Calculated properties

| crystal | symmetry | system | method | remark | result |
|---|---|---|---|---|---|
| BaTe2 (112) | I4/mcm | terminated by half a layer of Ba2Te2, with Te beneath, from the bulk band edges | HSE06 | - | electron affinity 2.9 eV |
| Ga4TiO8 | C2/m | (20-1) surface, ending in O over Ga, from the bulk band edges | r2SCAN | - | electron affinity 6.0 eV |
| MgCdZn2Te4 | I-42m | Co_Mg defect | r2SCAN+rVV10 with HSE06 band edges | further charges may be stable | unpaired electrons (charge 0) 3; unpaired electrons (charge -1) 2 |
| SrSc2O4 | Pnma | (101) surface, ending in half a plane of O over Sc and, on the other side, ending in O over ScO, half a plane of O and SrO | r2SCAN | - | mean surface energy 1.46 J/m²; filled surface states above valence top 0.36 eV; mean tensile surface stress averaged over directions -0.3 N/m |
| TaNb11 | Immm | - | r2SCAN | - | volume 18 Å³/atom |
| SrMg3SiN4 | I41/a | Al_Si defect, in the growth that favours it most | r2SCAN with HSE06 band edges | further charges may be stable | formation energy with Fermi level in mid gap -0.04 eV |
| ZrP2O7 | Pnnm | Li_i defect, in the growth that favours it most | r2SCAN with HSE06 band edges | further charges may be stable; The perfect crystal gains by a distortion that a defect or a carrier set off in another calculation, so it is probably unstable at 0 K, and these numbers are for the undistorted form | formation energy with Fermi level at valence band top (charge +1) -3.01 eV; formation energy with Fermi level at valence band top (charge 0) 1.62 eV |
| Ca5(BO3)3F | Cm | Er_Ca defect, site 4b at 0.11 0.38 0.29, in the growth that favours it most | r2SCAN with HSE06 band edges | - | formation energy with Fermi level at valence band top (charge +1) -3.53 eV; formation energy with Fermi level at valence band top (charge -1) 7.13 eV |